{"formula": "TlSnS3", "sg": "P-1", "xc": "r2SCAN+rVV10", "B0 [GPa]": 26}
{"formula": "RbBi2Br7", "sg": "P-1, No. 2", "xc": "r2SCAN+rVV10", "B0 [GPa]": 16}
{"formula": "Fe6AlSn", "sg": "P4/mmm, No. 123", "xc": "r2SCAN", "B0 [GPa]": 149}
{"formula": "TaSiAs", "sg": "P4/nmm", "xc": "r2SCAN+rVV10", "B0 [GPa]": 174}